DFT results

Me3SiNMe2 (T = 200 °C) by our DFT code (PBE-D3) → reaction energy (oxide surface) -0.72 eV, log₁₀ S (selectivity for oxide) 8.20, log₁₀(fraction of the slower surface coated) -7.72
SiHMe2(NHiPr), 150 °C by our DFT code (PBE-D3) → reaction energy (oxide surface) -0.64 eV, log₁₀(fraction of the slower surface coated) -7.36
SiH3N(CH3)2 at a temperature of 100 °C by PySCF (B3LYP, small basis) → reaction energy (oxide surface) -0.55 eV, log₁₀(fraction of the slower surface coated) -9.41
tris(methylthio)borane at 250 °C by B3LYP-D3(BJ) → reaction energy (oxide surface) -0.53 eV
GeF3(NMe2), 200 °C by B3LYP-D3(BJ) → reaction energy (oxide surface) -0.21 eV